Within PET-OMat-S (machine-learned potential), Sr3Fe2O6 in I4/mmm is found to have an atomic volume of 14.4 Å³ per atom.
TiVSi in R3m (at 6 GPa) was studied in LDA, where its density of states within about 0.4 eV of the Fermi energy equals 0.919 states/eV per atom.
Within PBE, ScIn3N4 in Cm (+2.4% biaxial strain in the (001) plane) (remark: doubtful) is found to have a directionally averaged hole effective mass (harmonic mean) of 0.328 m_0.
Within PBE, C1 Mo1 N1 Nb1 in P4/mmm is found to have an atomic volume of 10.7 Å³ per atom.